Calculations on an O atom (bonded to 2 In, 1 Ga and 1 Zn; 3.88 Å from the defect) at interstitial H (charge +1; as a hydroxyl; nearest metals In at 2.4 Å, In at 2.6 Å, Ga at 2.9 Å, Ga at 3.0 Å and Zn at 3.2 Å) in low-density a-InGaZnO4 (ρ = 5.24 g/cm³) with r2SCAN (remark: not checked against measurements; a learned potential made the glass; without the cell's charged background, about 0.2 eV higher per unit of positive charge; with the core hole its sign may differ) yield an initial-state chemical shift of the O 1s binding energy from its mean in the defect-free film of 0.25 eV and an initial-state chemical shift of the O 1s XPS binding energy from the same atom's defect-free value of 0.08 eV.